First-principles data

compound & space group & method & remark & piezoelectric charge coefficient d11 [pC/N] & piezoelectric charge coefficient d12 [pC/N] & piezoelectric charge coefficient d13 [pC/N] & piezoelectric charge coefficient d15 [pC/N] & piezoelectric charge coefficient d24 [pC/N] & piezoelectric charge coefficient d26 [pC/N] \\
\hline
Cd2OS & Cm & r2SCAN meta-GGA & signs depend on the cell's orientation & 11.8 & -4.3 & -10.2 & 6.3 & -28.4 & -8.4 \\